Simulation summary

Q: What does DFT (LDA) give for monoclinic ordered Mg0.5Zn0.5O (Cm) (Cm order with 44% unlike pairs) (remark: doubtful: it includes the strain energy of another functional's geometry)?
A: The ΔE relative to the Cm ordered structure (56% unlike pairs) is 1.660 meV atom⁻¹.